* B4 ZnO, Cu-for-Zn substitution neighboring an O vacancy (Cu_Zn–V_O), charge 0, spin 1/2, about Cs symmetry, nucleus: Zn with 4 O at 1.96 to 2.00 Å, 3.19 Å from the atom with the most spin: r2SCAN on HSE06 geometries (remark: this charge is never the stable one; the isotropic part lacks core polarization) a_iso(⁶⁷Zn) -3.85 MHz, ⁶⁷Zn dipolar hyperfine coupling T (A∥ = a_iso + 2T) -0.53 MHz